DFT results

We ran PBE0 on a substitutional zirconium impurity at the hafnium site neighboring an interstitial fluorine atom in baddeleyite-type hafnium oxide (remark: the host may rearrange around Zr_Hf–F_i(0); Zr_Hf–F_i can rearrange into a lower defect; the host may rearrange around F_i(0); F_i can rearrange into a lower defect) and found that its pair binding energy (positive = bound) for (Zr_{Hf}-F_{i})^{0} from Zr_{Hf}^{0} + F_{i}^{0} is 0.05 eV.